compound; symmetry; method; result
PbCH5SBr3; Pm; r2SCAN meta-GGA; "electron effective mass along a direction 4° from [001] 0.16 m₀; effective mass of electrons along the crystallographic b axis 0.82 m₀; electron effective mass at 4° from the normal to the bc plane 1.1 m₀"
Sc6Sb3As2Se; C2/m; r2SCAN meta-GGA; "real part of the dielectric constant at a wavelength of 633 nm 7.3; imaginary relative permittivity (2nk) at 633 nm 12"